At the DFT (PBEsol) level, the Na_{Hf} defect in orthorhombic TiHfN (Cmmm) (1 in 8) shows a density of states within about 0.4 eV of the Fermi level of 0.518 states/eV per atom.
According to DFT (PBE), a (100)-oriented slab of TiTaSi₂ (about 10 Å thick (on the ordered crystal's own axes), with W for the outermost Ti) has a work function of 4.33 eV.